Simulation summary

According to LDA, ZrTaCN (P4/mmm) has a D(E) averaged from about 0.4 eV below to about 0.4 eV above E_F of 0.326 states/eV per atom.